At the DFT-r2SCAN level, an O atom (bonded to 1 Ga and 2 Zn; to 1 In, 1 Ga and 2 Zn without the defect; 3.35 Å from the defect) at interstitial H (charge -1; as a hydroxyl; nearest metals Zn at 2.4 Å, In at 2.7 Å, In at 2.8 Å, Zn at 2.9 Å and In at 2.9 Å) in low-density amorphous InGaZnO4 (4.75 g/cm³) (remark: such values missed their lab check; a learned potential made the glass; metals trap two of the electrons, and in HSE06 such forms are almost never as stable as charge +1; includes a lasting rearrangement of the glass; the sign means little, as η is near 1) shows a quadrupole coupling C_Q of ¹⁷O of -4.04 MHz and a field-gradient asymmetry η of 0.90.